{"formula": "ScAlN₂", "sg": "P3m1", "case": "keeping the ScGaN₂ lattice", "xc": "LDA", "computed energy gap [eV]": 3.06}